Calculations on MgScIrPt (space group No. 99) with DFT-r2SCAN yield a formation energy of -0.99 eV per atom. Calculations on Pt4Au (space group No. 12) with DFT-r2SCAN yield a formation energy of 0.02 eV per atom. With AM05, we obtain for HfZrPt4Ni2 (space group No. 139) a formation energy of -0.92 eV per atom. With DFT-r2SCAN, we obtain for Pt2HfGe2 (space group I4/mmm) a formation energy of -0.41 eV per atom.